Computed values

Within LAK on r²SCAN geometries, an O atom (bonded to 4 In; 3.59 Å from the defect) at an O vacancy holding one H (charge +1; as H on metal; the missing O was bonded to 2 In and 1 Zn; nearest metals In at 2.1 Å, In at 2.1 Å, Zn at 2.7 Å, Zn at 3.6 Å and Zn at 3.6 Å) in InGaZnO4 in a low-density amorphous state at 5.53 g/cm³ (remark: such values missed their lab check; a learned potential made the glass) is found to have a ¹⁷O QCC (C_Q) of 2.17 MHz.